Simulation summary

crystal; space group; theory; result
scheelite-type TbCrO4; -; r2SCAN; "strongest hopping in the frontier d bands 0.075 eV; spread of the frontier d orbitals' levels 0.20 eV; width W of the frontier d bands 0.87 eV; dimensions in which the strong hoppings join the ions 3"
CuCl2·2H2O; Pmna; PBEsol; "strongest hopping in the frontier d bands 0.045 eV; spread of the frontier d orbitals' levels 0.00 eV; width of the frontier d band 0.33 eV; dimensions in which the strong hoppings join the ions 1"
KCu(CO3)F; #26; PBEsol; "strongest hopping in the frontier d bands 0.262 eV; spread of the frontier d orbitals' levels 0.00 eV; width of the frontier d band 1.70 eV; dimensions in which the strong hoppings join the ions 1"
Cu(OH)F; P21/c; PBEsol; "strongest hopping in the frontier d bands 0.134 eV; spread of the frontier d orbitals' levels 0.00 eV; width of the frontier d band 0.97 eV; dimensions in which the strong hoppings join the ions 2"
CaCuF4; #140; PBEsol; "strongest hopping in the frontier d bands 0.040 eV; spread of the frontier d orbitals' levels 0.00 eV; width of the frontier d band 0.42 eV; dimensions in which the strong hoppings join the ions 2"
1T-VCl2; #164; PBEsol; "strongest hopping in the frontier d bands 0.246 eV; spread of the frontier d orbitals' levels 0.09 eV; width W of the frontier d bands 1.37 eV; dimensions in which the strong hoppings join the ions 2"
V2Te2O7F2; #2; PBEsol; "strongest hopping in the frontier d bands 0.154 eV; spread of the frontier d orbitals' levels 0.00 eV; width of the frontier d band 0.56 eV; dimensions in which the strong hoppings join the ions 0.00"
perovskite CuSeO3; Pnma; PBEsol; "strongest hopping in the frontier d bands 0.068 eV; spread of the frontier d orbitals' levels 0.00 eV; width of the frontier d band 0.75 eV; dimensions in which the strong hoppings join the ions 1"